At the DD-RSH-CAM level, substitutional S on the O site in ordered Hf0.5Zr0.5O2 (P2_1) (ordered alloy, Wyckoff position 2a, neighbors: 2 Zr + 1 Hf + 1 O, mean distance 2.21 Å) shows a closest sulfur–oxygen distance, charge state +6 of 1.53 angstrom and a distance of the S atom from the lattice site, charge +6 of 1.44 angstrom.